Computed values

r2SCAN+rVV10 gives a single Al adatom on Pt(111) under 3% of biaxial tension (remark: not checked against measurements; the slab's magnetism may be an artefact) a hopping diffusion barrier in the easiest direction of 0.276 eV and a barrier for exchange with a surface atom of 0.691 eV.